DFT results

Calculations on tetragonal manganese mononitride (+3% axial strain in the [110] direction) with DFT-PBEsol (remark: doubtful) yield an energy relative to the unstrained structure of 7.714 meV/atom.

Calculations on GaAlP2 (R-3m) (+1% biaxial strain in the (0001) plane) with DFT (LDA) yield an energy relative to the unstrained structure of 2.264 meV/atom and an avg. in-plane stress (+ = tension) of 1.807 GPa.

With rev-vdW-DF2, we obtain for ordered Mg0.25Cd0.75S (P-43m) (ε_biax = -2.4% in the (001) plane) an energy relative to the unstrained structure of 4.515 meV/atom and an avg. in-plane stress (+ = tension) of -1.171 GPa.

With DFT (r2SCAN), we obtain for KPtO6I (P312) (ε_biax = +0.75% in the (11-20) plane) an energy relative to the unstrained structure of 0.541 meV/atom and an avg. in-plane stress (+ = tension) of 0.746 GPa.

With DFT-PBEsol, we obtain for ZnGa2STe2Se (P1) (ε_biax = -1.6% in the (100) plane) an energy relative to the unstrained structure of 3.086 meV/atom and an avg. in-plane stress (+ = tension) of -1.215 GPa.

Calculations on MgS (magnesium sulphide) (P4_2/mnm) (ε_biax = +2% in the (110) plane) with DFT-PBEsol yield an energy relative to the unstrained structure of 5.240 meV/atom and an avg. in-plane stress (+ = tension) of 1.776 GPa.

Calculations on ZnSiAs2 (zinc silicon diarsenide) (R3m) (ε_biax = -2% in the (11-20) plane) with PET-MAD-S 1.6 (machine-learned potential) yield an energy relative to the unstrained structure of 7.516 meV/atom and an avg. in-plane stress (+ = tension) of -2.838 GPa.

Calculations on Mg2Zn3Al (R-3m) (ε_biax = +1.6% in the (0001) plane) with PET-OMAD-S (machine-learned potential) yield an energy relative to the unstrained structure of 3.098 meV/atom and an avg. in-plane stress (+ = tension) of 1.850 GPa.

Calculations on Zn3Ga2Se6 (R3) (-1% uniaxial strain along [0001]) with DFT-PBEsol yield an energy relative to the unstrained structure of 0.703 meV/atom and a stress along the uniaxial loading direction (positive for tension) of -0.965 GPa.

With PET-OMat-S (machine-learned potential), we obtain for hexagonal diamond Si (P63/mmc) (-0.75% biaxial strain in the (0001) plane) an energy relative to the unstrained structure of 1.650 meV/atom and an avg. in-plane stress (+ = tension) of -1.732 GPa.

With TM, we obtain for ordered MgSe0.4Te0.6 (I-4m2) (-1.6% axial strain in the [001] direction) an energy relative to the unstrained structure of 0.387 meV/atom and a stress along the uniaxial loading direction (positive for tension) of -0.246 GPa.

Calculations on luzonite-type In0.25Ga0.75N (+2% axial strain in the [110] direction) with DFT-PBEsol yield an energy relative to the unstrained structure of 3.217 meV/atom and a stress along the uniaxial loading direction (positive for tension) of 4.462 GPa.

Calculations on fluorite-type PtSn2 (ε_biax = +2.4% in the (110) plane) with PET-OMAD-S (machine-learned potential) yield an energy relative to the unstrained structure of 5.297 meV/atom and an avg. in-plane stress (+ = tension) of 1.886 GPa.

With DFT-PBEsol, we obtain for Sc2InGaN4 (P2/m) (+2.4% biaxial strain in the (001) plane, other dimensions held) an energy relative to the unstrained structure of 18.44 meV/atom and an avg. in-plane stress (+ = tension) of 10.97 GPa.

With SG4, we obtain for B1 aluminium nitride (-3% equibiaxial strain in (110), other strain components zero) an energy relative to the unstrained structure of 35.68 meV/atom and an avg. in-plane stress (+ = tension) of -24.46 GPa.

With DFT-PBEsol, we obtain for Zn2Ga2O5 (R3m) (ε_biax = -3% in the (10-10) plane) an energy relative to the unstrained structure of 13.67 meV/atom and an avg. in-plane stress (+ = tension) of -6.646 GPa.

With SevenNet-0 (machine-learned potential), we obtain for Cr3Si (trichromium silicide) (Fm-3m) (+1.6% strain along [001], no Poisson relaxation) an energy relative to the unstrained structure of 2.608 meV/atom and a stress along the uniaxial loading direction (positive for tension) of 4.505 GPa.

With r2SCAN+D3(BJ)-ATM, we obtain for KNbO3 (potassium niobium oxide) (Amm2) (+1.12% [001]/[100] shear strain) an energy relative to the unstrained structure of 0.346 meV/atom and a τ_shear of 0.902 GPa.

With r2SCAN+D3(BJ)-ATM, we obtain for Ga3AlP2As2 (R3m) (+3% biaxial strain in the (11-20) plane) an energy relative to the unstrained structure of 20.80 meV/atom and an avg. in-plane stress (+ = tension) of 5.017 GPa.

With DFT-PBEsol, we obtain for rocksalt calcium monotelluride (Fm-3m) (ε_biax = -1.2% in the (001) plane) an energy relative to the unstrained structure of 3.170 meV/atom and an avg. in-plane stress (+ = tension) of -1.344 GPa.

With PET-OMAD-S (machine-learned potential), we obtain for ZrNi5 (Cmmm) (+0.8% axial strain in the [010] direction) an energy relative to the unstrained structure of 0.357 meV/atom and a stress along the uniaxial loading direction (positive for tension) of 1.198 GPa.

Calculations on ordered In0.75Al0.25As (P3m1) (ε_biax = +1.5% in the (0001) plane) with DFT-PBEsol yield an energy relative to the unstrained structure of 4.570 meV/atom and an avg. in-plane stress (+ = tension) of 1.770 GPa.

With SevenNet-0 (machine-learned potential), we obtain for ordered Mg0.25Cd0.25Zn0.5O (Cmmm) (+2.25% [010]/[001] shear strain) an energy relative to the unstrained structure of 0.622 meV/atom and a τ_shear of 0.860 GPa.

Calculations on rhombohedral LaAlO3 (R-3c) (+2% uniaxial strain along [11-20], other dimensions held) with DFT (r2SCAN) yield an energy relative to the unstrained structure of 4.614 meV/atom and a stress along the uniaxial loading direction (positive for tension) of 7.207 GPa.